Calculated properties

When ZrCl4 adsorbed on a full inhibitor layer of butanethiol (bound by BuSH → C4H9S* + ½ H2; 6.1 per nm²) on bare W(110) (1.48 nm² cell, gas at 10 Pa) is calculated with transition-state theory on rev-vdW-DF2//r²SCAN+rVV10 (remark: not checked against measurements; with estimated vibrations), the log10 θeq of the intact molecule at 250 °C, neglecting reactions is -9.8. We ran transition-state theory on optB88-vdW//r²SCAN+rVV10 on the reaction [C4H9S]* + HfCl4 → Cl* + [C4H9S]HfCl3 at a full inhibitor layer of butanethiol (bound by BuSH → C4H9S* + ½ H2; 5.9 per nm²), less one molecule per cell, on clean Cu(100) surface (1.01 nm² cell, gas at 10 Pa) (remark: not checked against measurements; the reference layer relaxed to a lower form; with estimated vibrations) and found that its Ea for desorption of the gaseous product (Arrhenius, 250 °C) is 0.95 eV and its log10 of the desorption rate constant of the gaseous product in s⁻¹ at 250 °C is 10.0. We ran transition-state theory on rev-vdW-DF2//r²SCAN+rVV10 on the reaction [C6H5N]H* + Al(iBu)3 → [C6H5N]Al(iBu)2* + isobutane (Al(iBu)3 = triisobutylaluminium) at a full inhibitor layer of aniline (bound by aniline → C6H6N* + ½ H2; 2.6 per nm²) on clean Mo(110) surface (1.54 nm² cell, gas at 10 Pa) (remark: not checked against measurements; with estimated vibrations) and found that its log10 of the site-normalized net reaction rate in s⁻¹ at 150 °C, with competing channels neglected is -3.7, its log10 of the site-normalized net reaction rate in s⁻¹ at 250 °C, with competing channels neglected is -3.7 and its log10 of the site-normalized net reaction rate in s⁻¹ at 350 °C, with competing channels neglected is -3.7. When the reaction Mo(CO)6 → Mo(CO)5* + CO on hydroxylated SiO2(101) in the α-cristobalite phase with 4.9 single (Q³) silanol sites per nm² (1.63 nm² cell) is calculated with rev-vdW-DF2//r²SCAN+rVV10 (remark: not checked against measurements), the reaction energy to the adsorbed products, relative to the separated reactants is 0.40 eV, the overall energy change of reaction from isolated reactants to isolated products is 0.55 eV and the reaction energy for desorption of the gaseous product is 0.16 eV. We ran r²SCAN+rVV10 on the reaction Hf(NMe2)4 → HfC8H24N4(H)* (in which the surface's O-H bond parts, with what it took from the surface in brackets; Hf(NMe2)4 = tetrakis(dimethylamido)hafnium) at a full inhibitor layer of imidazole (bound by imidazole + OH* → C3H3N2* + H2O; 3.3 per nm²) on amorphous HfO2 surface bearing 6.7 OH groups per nm² (1.19 nm² cell) (remark: not checked against measurements; from a constrained structure, not a true saddle; one patch of a glass that a learned potential made; the true top may be higher) and found that its saddle-point energy relative to the isolated reactants is -1.16 eV. When the reaction MoO2Cl2 → MoO2Cl* + Cl* at a full inhibitor layer of bis(dimethylamino)dimethylsilane (bound by SiMe2(NMe2)2 → SiC4H12N* + C2H6N*; 1.3 per nm²), less one molecule per cell, on bare C54-TiSi2(001) (1.57 nm² cell, gas at 10 Pa) is calculated with transition-state theory on optB88-vdW//r²SCAN+rVV10 (remark: not checked against measurements; an upper limit; its electronic state is in doubt; other bonds change too; the slab has a lower form; with estimated vibrations), the log10 of the site-normalized net reaction rate in s⁻¹ at 250 °C, with competing channels neglected is 4.2, the log10 of the site-normalized net reaction rate in s⁻¹ at 400 °C, with competing channels neglected is 4.2 and the log10 of the site-normalized net reaction rate in s⁻¹ at 550 °C, with competing channels neglected is 4.1. We ran rev-vdW-DF2//r²SCAN+rVV10 on the reaction Mo(NMe2)3* + H2 → MoH(NMe2)2* + HNMe2 on amorphous WO3 with 4.1 OH per nm² (a model of tungsten's native oxide), carrying the product of O-H* + Mo(NMe2)4 → O-Mo(NMe2)3* + HNMe2 (1.46 nm² cell) (remark: not checked against measurements; one patch of a glass that a learned potential made; the precursor's own reaction is doubtful) and found that its energy barrier with respect to the adsorbed state is 0.94 eV, its saddle-point energy relative to the isolated reactants is 0.87 eV, its reaction energy to the adsorbed products, relative to the separated reactants is -0.10 eV, its overall energy change of reaction from isolated reactants to isolated products is 1.09 eV and its reaction energy for desorption of the gaseous product is 1.19 eV. We ran optB88-vdW//r²SCAN+rVV10 on the reaction MoOCl(μ-O)* + H2 → MoHCl(OH)(μ-O)* on Si(100)-(2×1), with one H on each dimer atom, carrying the product of Si-H* + MoO2Cl2 → Si-MoO2Cl* + HCl (with one of its O inserted into a bond of the surface) (1.18 nm² cell) (remark: not checked against measurements; a barrierless path may exist; a spin crossing wasn't calculated; a structure isn't fully relaxed; its electronic state is in doubt; the path was followed in a higher electronic state; the precursor's own reaction is doubtful) and found that its saddle-point energy relative to the isolated reactants is 1.07 eV.